{"compound": "interstitial O near the interface of amorphous Al2O3 on amorphous InGaZnO4", "system": "0.5 Å into the amorphous InGaZnO4 from interface 2, bonded to 1 O + 1 Zn at charge +2, bonded to 1 Al + 2 In + 1 Zn at charge -2", "method": "HISS", "remark": "one site in one model; shallow levels aren't counted; includes a wider rearrangement of the stack; its depth differs with its charge", "stable charge with the Fermi level at the VBM of amorphous InGaZnO4 [e]": 2, "stable charge with the Fermi level at the CBM of amorphous InGaZnO4 [e]": -2}